First-principles data

Crystal	System	Method	Remark	Hafnium 4f7/2 ionisation energy referred to the adsorbate-free surface's vacuum level after calibration against a single measured line [eV]
bare m-HfO₂(1̄11) surface	surface Hf atom (bonded to 6 O, and to S of the adsorbate; 1.1 Å below the adsorbate-free surface's top heavy atom) beside intact adsorbed EtSH, 0.76 nm⁻² coverage	r2SCAN ΔSCF on r2SCAN+rVV10 geometries	its lab check passed, but had no case like this; its calibration, in a metal, may not carry over; at best metastable, as a reacted form is lower; less sure for a transition metal in a compound	21.72